| compound | space group | theory | remark | static εr |
|---|---|---|---|---|
| ordered K1.5Na0.5Te | P-4m2, #115 | PBE | doubtful | 8 |
| Mg2SnSiN4 | I-4 | PBEsol | - | 9 |
| LiNbO3-type ZnGeO3 | - | PBEsol | - | 18 |
| HYO2 | Pmn2_1, #31 | PBE | - | 13 |